At the r2SCAN with spin–orbit coupling level, CsRbSiO2S (C2/m) shows a r2SCAN-calculated gap including spin-orbit effects of 4.15 eV. According to r2SCAN with spin–orbit coupling, Sr2ZnHfS5 (Cmc21) has a r2SCAN-calculated gap including spin-orbit effects of 1.37 eV. According to r2SCAN with spin–orbit coupling, the calcium bismuth indium chloride CaBiInCl6 (P-31c) has a r2SCAN-calculated gap including spin-orbit effects of 2.12 eV. At the r2SCAN with spin–orbit coupling level, the lithium yttrium platinum germanide LiYPtGe (F-43m) shows a r2SCAN-calculated gap including spin-orbit effects of 0.76 eV. According to r2SCAN with spin–orbit coupling, C15H16ClN3O4 (P-1) has a r2SCAN-calculated gap including spin-orbit effects of 2.81 eV. At the r2SCAN with spin–orbit coupling level, Cu2SiSe3 (Cmc21) shows a r2SCAN-calculated gap including spin-orbit effects of 0.90 eV. According to r2SCAN with spin–orbit coupling, KTlTeO3 (P-3) has a r2SCAN-calculated gap including spin-orbit effects of 2.71 eV. According to r2SCAN with spin–orbit coupling, Bi(SeO3)Cl (P212121) has a r2SCAN-calculated gap including spin-orbit effects of 3.36 eV.